Within PBEsol, a neutral C interstitial in Ca2Mg5As3N2 (I4/mmm) (24-atom cell, from the pure elements) is found to have an E_form of 2.7 eV.
The (001) surface of Ca4Sn2N (I41/amd) (7.2 Å film) was studied in HSE06 (remark: doubtful), where its density of states N(E) averaged over approximately E_F ± 0.2 eV equals 0.549 states/eV per atom.
Within HSE06, Sn3Ge8Si (Cm) is found to have a computed energy of the lowest unoccupied state relative to the highest occupied state of 0.080 eV.
Within PBEsol, PbZrCaSrO6 (R3) is found to have a θ_D from elastic constants of 435.5 K.
Within PBEsol, a neutral In vacancy (6-fold site) in CuIn4MnSe8 (R3m) (28-atom cell, from the pure elements) is found to have an E_form of 2.7 eV.
A neutral C interstitial in Au4Al3 (I4/mmm) (35-atom cell, from the pure elements) was studied in PBEsol, where its E_form equals 2.4 eV.
A neutral vacancy on the Ru sublattice (VRu) in FeRuLa2Si4 (Amm2) (32-atom host supercell, chemical potentials taken from the elemental phases) was studied in PET-OMat-S (machine-learned potential), where its E_form equals 2.0 eV.
A sheet of GeTe (P212121) (1-layer-thick film) was studied in r²SCAN+rVV10, where its computed minimum direct band gap equals 1.607 eV.